Simulation summary

Crystal & System & Functional & Remark & Average cation–NH₂ bond length for 2-fold coordinated NH₂ on the positive polar surface [Å] & Mean Bader charge of μ_2-NH₂ on the face at the positive end of the polarization [e] & Mean M–(μ_4-O) bond distance on the face with positive bound charge [Å] & Mean Bader charge q_B of μ_4-O at the surface on the positive side of the polarization [e] \\
\hline
a free-standing (0001) film of 6 cation layers cut from wurtzite (P63mc) ZnO & 2×2 cell, with 1 × (NH2⁻ added on the positive face and H⁺ added on the negative face) per 36 Å² cell & r2SCAN+rVV10 & not checked against measurements & 2.06 & -0.55 & 1.99 & -1.26 \\